{"formula": "aqueous reaction HOCl + H16Si10 (SMILES [SiH2]1[SiH]2[SiH2][SiH]3[SiH2][SiH]1[SiH2][SiH]([SiH2]2)[SiH2]3) → HCl + H16OSi10 (SMILES O[Si]12[SiH2][SiH]3[SiH2][SiH]([SiH2][SiH]([SiH2]3)[SiH2]1)[SiH2]2)", "case": "1 mol dm⁻³ in pure water, undissociated forms, no explicit solvent", "xc": "PBE0-D3(BJ)/SMD//B3LYP-D4", "remark": "checked against only a few measurements", "change in Gibbs energy on reaction at 25 °C [kJ/mol]": -305.6}
{"formula": "solution-phase reaction Si(NH2)3(NHSiF3) + H3PO4 → Si(NH2)4 + SiF3(OP(O)(OH)2) with water as the solvent", "case": "1 mol dm⁻³ in pure water, undissociated forms, no explicit solvent", "xc": "DLPNO-CCSD(T)/CBS//B3LYP-D4 plus ωB97M-V/SMD solvation", "remark": "checked against only a few measurements", "change in Gibbs energy on reaction at 25 °C [kJ/mol]": 1.1}